Simulation summary

the transition state of the gas-phase silylation Ti(N(CH3)2)4 + SiH2Cl2 → Ti(N(CH3)2)3(SiHCl2) + HN(CH3)2, singlet path, step 2 of 2 by ωB97X-D3(BJ) → H–N separation for the bond created by the reaction 1.02 Å, Mayer bond order of the H–N bond formed in the reaction 0.89
reactant complex of the gas-phase protolysis Ru(Me-amd)2(CO)2 + HN(CH3)2 → Ru(N(CH3)2)(Me-amd)(CO)2 + HMe-amd, singlet; HMe-amd: N,N'-dimethylacetamidine, Me-amd: N,N'-dimethylacetamidinate by ωB97X-D3(BJ) → H–N separation for the bond created by the reaction 1.76 Å, Mayer bond order of the H–N bond formed in the reaction 0.13
reactant complex of the gas-phase reaction Mo(MeCp)(CO)(NO) + Si(NH2)(OSiH3)3 → MoH(NHSi(OSiH3)3)(MeCp)(CO)(NO), singlet; second reactant: a molecular model of an amino group on oxide; surface modeled: silicon oxynitride by ωB97X-D3(BJ) → hydrogen–nitrogen distance for the bond that the reaction cleaves 1.01 Å, hydrogen-nitrogen bond order from Mayer analysis for the bond that the reaction breaks 0.93, Mo–H separation for the bond created by the reaction 4.12 Å, Mayer bond order of the Mo–H bond formed in the reaction 0.00, Mo–N separation for the bond created by the reaction 4.03 Å, Mayer bond order of the Mo–N bond formed in the reaction 0.00
product complex of the gas-phase protolysis Sc(Me-amd)Cp2 + HCl → ScCp2Cl + HMe-amd, singlet; HMe-amd: N,N'-dimethylacetamidine, Me-amd: N,N'-dimethylacetamidinate by ωB97X-D3(BJ) → H–N separation for the bond created by the reaction 1.02 Å, Mayer bond order of the H–N bond formed in the reaction 0.90